Simulation summary

AlN(0001), with NH2 on three in four of the top Al atoms and NH3 on the rest, (1,3-cyclohexadiene)(p-cymene)ruthenium adsorbed, 1.00 nm² cell, gas at 10 Pa by transition-state theory on optB88-vdW//r²SCAN+rVV10 (remark: not checked against measurements; crowded by its periodic images; the polar slab has an unscreened field) → log10 of the equilibrium fractional coverage by the intact molecule, ignoring reactions (250 °C) -3.8